NaICl2 in R-3m, neutral Cl vacancy, 28-atom cell
functional: PBEsol+SOC
remark: doubtful
net spin magnetization integrated over the cell: 0.425 μ_B
highest spin magnetic moment among all atomic sites: 0.050 μ_B

N2S3Cl2, Br_S center (site 3 of 3) in a sheet, 1 in 15
functional: DFT (r2SCAN)
net spin magnetization integrated over the cell: 1 μ_B
highest spin magnetic moment among all atomic sites: 0.164 μ_B

AgInTe2 in I-42d, Pb substituting for In, 1 in 8
functional: DFT (LDA)
remark: doubtful
net spin magnetization integrated over the cell: 0.389 μ_B
highest spin magnetic moment among all atomic sites: 0.061 μ_B

Dion–Jacobson layered perovskite Nb3Sr2CsO10, Ir_Nb center (6-fold site), 1 in 6
functional: DFT (r2SCAN)
net spin magnetization integrated over the cell: 2 μ_B